{"formula": "Sc6Ni5Rh", "sg": "Cmmm, #65", "xc": "r2SCAN meta-GGA", "states at the Fermi level [per eV per atom]": 0.63}
{"formula": "Cu4ZnSi", "sg": "Cmcm, #63", "xc": "r2SCAN meta-GGA", "states at the Fermi level [per eV per atom]": 0.32}
{"formula": "Ca3Pt8As", "sg": "R3m, #160", "xc": "r2SCAN meta-GGA", "states at the Fermi level [per eV per atom]": 0.44}
{"formula": "Ta3NbZn8", "sg": "P3m1, #156", "xc": "r2SCAN meta-GGA", "states at the Fermi level [per eV per atom]": 0.32}
{"formula": "GdTe2", "sg": "P4/nmm", "xc": "r2SCAN+rVV10", "states at the Fermi level [per eV per atom]": 0.20}
{"formula": "CrFeCoGe", "sg": "Imm2, #44", "xc": "r2SCAN meta-GGA", "states at the Fermi level [per eV per atom]": 0.39}
{"formula": "Ba2Ni5Ge4", "sg": "C2/m", "xc": "r2SCAN meta-GGA", "states at the Fermi level [per eV per atom]": 0.60}
{"formula": "LaSc4Mg5", "sg": "P4/mmm, #123", "xc": "r2SCAN meta-GGA", "states at the Fermi level [per eV per atom]": 0.91}